DFT results

r2SCAN run on La₃Ni₂Sn₃ (Cmcm, #63) finished: states at Fermi level with spin-orbit coupling = 0.42 per eV per atom